r2SCAN+D3(BJ) run on SbSe2 (C2/m), started as C2/m finished: d_min(Sb–any atom) = 2.598 angstrom